crystal  symmetry  system  method  remark  isotropic ²⁷Al HFCC [MHz]  ²⁷Al dipolar hyperfine coupling b (A_∥ = a_iso + 2b) [MHz]
2H-AlN  -  substitutional zirconium on the aluminum site complexed with the aluminum vacancy, charge 0, spin 1, about Cs symmetry, nucleus: Al with 4 N at 1.87 to 1.89 Å, 1.89 Å from the atom with the most spin, mean of 2 alike  PBEsol on HSE06 geometries  the isotropic part lacks core polarization  -10.9  0.54
alpha-Al2O3  R-3c  C on Al's site next to Ca on Al's site, charge +1, spin 1/2, about C1 symmetry, nucleus: Al with 6 O at 1.83 to 1.97 Å, 1.83 Å from the atom with the most spin  PBEsol on HSE06 geometries  a lower, rearranged state exists; the isotropic part lacks core polarization  -19.2  0.66